## C18H10F2N2O4 (P-1)
r²SCAN + SOC results
valence spin splitting: 0.00 meV
valence spin splitting coefficient α: 0.00 eV Å
conduction spin splitting: 0.00 meV
conduction spin splitting coefficient α: 0.00 eV Å

## NaIF6 (R-3)
r²SCAN + SOC results
valence spin splitting: 0.00 meV
valence spin splitting coefficient α: 0.00 eV Å
conduction spin splitting: 0.00 meV
conduction spin splitting coefficient α: 0.00 eV Å

## BiBaF7 (Pa-3)
r²SCAN + SOC results
valence spin splitting: 0.00 meV
valence spin splitting coefficient α: 0.00 eV Å
conduction spin splitting: 0.00 meV
conduction spin splitting coefficient α: 0.00 eV Å

## GaCsGeO4 (P63)
r²SCAN + SOC results
valence spin splitting: 10 meV
conduction spin splitting: 0.00 meV

## ThRb2Cl8 (C2/m)
r²SCAN + SOC results
valence spin splitting: 0.00 meV
valence spin splitting coefficient α: 0.00 eV Å
conduction spin splitting: 0.00 meV
conduction spin splitting coefficient α: 0.00 eV Å

## RhCuRb2F6 (Fm-3m)
r²SCAN + SOC results
valence spin splitting: 0.00 meV
valence spin splitting coefficient α: 0.00 eV Å
conduction spin splitting: 0.00 meV
conduction spin splitting coefficient α: 0.00 eV Å

## C12H12O6P2 (P21/c)
r²SCAN + SOC results
valence spin splitting: 0.00 meV
valence spin splitting coefficient α: 0.00 eV Å
conduction spin splitting: 0.00 meV
conduction spin splitting coefficient α: 0.00 eV Å

## GaTlRb2Br4 (P2/m)
r²SCAN + SOC results
valence spin splitting: 0.00 meV
valence spin splitting coefficient α: 0.00 eV Å
conduction spin splitting: 0.00 meV
conduction spin splitting coefficient α: 0.00 eV Å